DFT results

When the Hf_{Y}-Ca_{Y} complex in bixbyite Y2O3 (charge -1, spin 1/2, on the Y site with 6 O at a mean 2.28 Å and the Y site with 6 O at a mean 2.28 Å, about C1 symmetry, nucleus: Y with 6 O at 2.27 to 2.35 Å, with the most spin) is calculated with hybrid DFT (HSE06) (remark: hardly checked against measurements for such a metal; the orbital term is left out, and may be large; the isotropic part lacks core polarization), the isotropic hyperfine constant a of yttrium-89 is -45.4 MHz and the anisotropic ⁸⁹Y hyperfine parameter b (A∥ = a + 2b) is -2.06 MHz.